Calculated properties

## Ga for Si in plane 1 (site 1, with 3 Ti and 3 Si as neighbours) at a contact of amorphous Ti0.50Si0.50 on Si, sample 11
r2SCAN (VASP, unrelaxed) results
segregation energy relative to the bulk: -0.9 eV
change in electron Schottky barrier height: 0.028 eV